First-principles data

[SOGGA] HfVF6 in Fm-3m, Ti substituting for V, 1 in 4 (remark: doubtful: it includes the strain energy of another functional's geometry): substitutional energy = -0.12 eV
[hybrid DFT (HSE06)] Na3Sr2CaSb2Bi in Amm2, neutral Bi vacancy, 36-atom cell (remark: doubtful: the step to a band edge, which was taken from another method's bands, may not hold here): calculated widest band gap in the vicinity of the Fermi level = 0.239 eV, calculated E_gap (HOMO-LUMO) = 0.000 eV
[DFT (PBEsol)] Sr2SbBr in I41/amd: E_f = -1.55 eV per atom
[DFT (PBEsol)] MgTa2S4 in Imm2, No. 44, N dopant on a S site (N_S) (4-fold site), 1 of 20 replaced: substitutional energy = 0.79 eV